Calculated properties

compound	system	functional	remark	b(⁶¹Ni) (A∥ = a_iso + 2b) [MHz]
w-aluminium nitride	Ni_Al defect, charge -2, spin 1/2, about Cs symmetry, nucleus: Ni with 4 N at 2.06 to 2.18 Å, part of the defect and with the most spin	DD-PBE0 on HSE06 geometries	transition-metal guests' couplings missed their lab check; the orbital term is left out, and may be large	-80.1